Calculated properties

MgBe2As2 [P-3m1] was studied in HSEsol, where its static dielectric constant equals 17.4.
orthorhombic titanium sesquioxide (Ti<sub>2</sub>O<sub>3</sub>) [Pbca] was studied in r2SCAN+U, with HSE06's ε∞, where its static dielectric constant equals 19.0. In experiments on Ti2O3 (corundum, R-3c), the static permittivity is 45 (approximate).
rhombohedral Cs<sub>3</sub>Hf<sub>3</sub>Ge<sub>3</sub>TaO<sub>16</sub> [R3m] was studied in r2SCANh, where its static dielectric constant equals 8.4.
Within r2SCANh, rhombohedral aluminium perrhenate (AlRe<sub>3</sub>O<sub>12</sub>) [R3] is found to have a static dielectric constant of 4.2.